According to HSE06, intermetallic LiLuNiSn in F-43m has a lattice constant a of 6.438 Å, a density of 8.944 g/cm³ and a mean distance to the nearest neighbour of 2.788 Å.

According to r²SCAN, intermetallic TiNbWAl in P4mm has a lattice constant a of 3.276 Å, a lattice constant c of 6.138 Å, a density of 8.865 g/cm³, a mean distance to the nearest neighbour of 2.756 Å, a shortest distance from Al to its first shell of neighbours of 2.796 Å and a longest distance from Al to its first shell of neighbours of 3.276 Å.